Within LDA on r2SCAN+rVV10 geometries, a freestanding (111)-oriented HfO2 thin film 6 cation layers thick, cut from the ferroelectric orthorhombic Pca2_1 phase (polar axis c, with 1 × (OH⁻ added on the positive face and H⁺ added on the negative face), doped with 1 Si for Hf per 45 Å² cell, dopants in the outermost cation layer at the polarization's positive face) (remark: the same calculation in r2SCAN+rVV10 missed its lab check) is found to have a Si segregation energy relative to the slab centre (negative if favourable) of -1.306 eV per Si.
Within PBEsol on r2SCAN+rVV10 geometries, a vacuum-separated Hf0.5Zr0.5O2 (111) slab containing 6 cation layers and constructed from the monoclinic structure (space group P21/c) (Hf and Zr in alternate planes, bare, doped with 1 Si for Hf per 49 Å² cell, dopants in the outermost cation layer) (remark: the same calculation in r2SCAN+rVV10 missed its lab check; includes a lasting rearrangement of the host) is found to have a Si segregation energy relative to the slab centre (negative if favourable) of -1.785 eV per Si.
a vacuum-separated ZrO2 (111) slab containing 6 cation layers and constructed from the monoclinic structure (space group P21/c) (unpassivated slab, 1 Si in place of Zr per 49 Å² in-plane cell, dopants in the second cation plane from the surface) was studied in LDA on r2SCAN+rVV10 geometries (remark: the same calculation in r2SCAN+rVV10 missed its lab check), where its Si segregation energy relative to the slab centre (negative if favourable) equals -0.740 eV per Si.